Q: What does LDA give for rhombohedral Ta$_2$MoCo$_9$ (space group R3m)?
A: The density of states N(E) averaged over approximately E$_F$ ± 0.4 eV is 0.978 states/eV per atom.

Q: What does OFR2 give for orthorhombic In$_8$As$_3$Sb$_5$ (space group C222) (-2.4% strain applied along the [100] axis)?
A: The density of states N(E) averaged over approximately E$_F$ ± 0.4 eV is 0.432 states/eV per atom.

Task: estimate the r²SCAN result for orthorhombic Au$_3$AgIn$_3$Bi$_2$ (space group C222$_1$).
Answer: density of states N(E) averaged over approximately E$_F$ ± 0.4 eV 0.347 states/eV per atom

Q: What does r²SCAN give for orthorhombic TaNbNi$_2$Si$_2$ (space group Pmn2$_1$) (at p = 8 GPa)?
A: The density of states N(E) averaged over approximately E$_F$ ± 0.4 eV is 0.543 states/eV per atom.